Calculated properties

- SrIrSbO6 (space group P-31c): r2SCAN meta-GGA volume per atom 14.3 Å3/atom
- BLaS3 (space group C2/m, No. 12): r2SCAN meta-GGA volume per atom 19.7 Å3/atom